amorphous InGaZnO$_4$ (a-InGaZnO$_4$), H atom (neighbours Ga at 1.59 Å (which has 3 O), Zn at 1.84 Å (4 O); nearest O at 2.50 and 2.75 Å) at an O vacancy holding one H (charge 0; as H on metal; the missing O was bonded to 1 In, 1 Ga and 1 Zn; nearest metals Ga at 1.8 Å, Zn at 2.1 Å, In at 2.5 Å, Zn at 2.7 Å and Zn at 3.2 Å); r²SCAN (remark: not checked against measurements; a learned potential made the glass; it may ionize in a larger cell; this form is never the stable one in HSE06); ¹H a$_{iso}$ 15.1 MHz; smallest-magnitude principal value of the ¹H hyperfine tensor 12.0 MHz; ¹H hyperfine coupling tensor principal component (intermediate in magnitude) 12.8 MHz; largest-magnitude eigenvalue of the ¹H hyperfine matrix 20.5 MHz